Calculated properties

When CdAt3 in C2 is calculated with DFT (PBEsol), the wavenumber of the lowest-lying optical phonon at the Brillouin zone centre (negative if imaginary) is 22.17 cm^-1, the mean clamped-ion dielectric constant is 7.111 and the zero-frequency electronic refractive index (directional average) is 2.667.
When La2Sc2InN5 in #160 is calculated with r2SCAN+D3(BJ), the mean atomic volume is 14.2 Å^3/atom.
We ran LDA+U on MnScAlS2Se2 in #1 (remark: doubtful) and found that its direction-averaged hole mass m_h (harmonic mean) is 1.785 m_e.
When ZrTaSnSe6 in #156 is calculated with rVV10, the wavenumber of the lowest-lying optical phonon at the Brillouin zone centre (negative if imaginary) is 19.72 cm^-1.
When Pb4SnTe5 in #139 is calculated with MACE-MPA-0 (machine-learned potential), the E_f is -0.41 eV/atom.
We ran mBEEF on TaW2B6 in #166 (-1.5% uniaxial strain along [11-20]) and found that its mean atomic volume is 8.7 Å^3/atom.
When Sc3InN4 in Cmmm (+4.5% biaxial strain in the (001) plane) is calculated with TASK, the theoretical direct gap E_g,dir is 1.333 eV.
When MgRhZn in #38 is calculated with PET-OMAD-S (machine-learned potential), the bulk modulus B_0 is 117 GPa.
When Au2Ag3 in #139 (at 3 GPa) is calculated with EAM (force field) (remark: without LO-TO splitting), the highest Γ-point phonon frequency is 152 cm^-1.
When SnPtS2TeSe in #12 is calculated with r2SCAN+D3(BJ), the mean atomic volume is 24.1 Å^3/atom.
When Ti4RuPd in P4/mmm is calculated with DFT (PBEsol), the E_f is -0.50 eV/atom.
We ran HSE06 hybrid DFT on CoRuAu2 in I-4m2 and found that its isotropic aggregate V_S is 1.859 km/s and its Debye temperature from elastic wave velocities is 249.5 K.